Simulation summary

Crystal  Space group  Functional  Average DOS within approximately ±0.4 eV of the Fermi level [states/eV per atom]  Γ-point frequency of the computational cell's topmost phonon branch [1/cm]
Ir3Sc2Ti  No. 10  PBEsol  0.562  302.2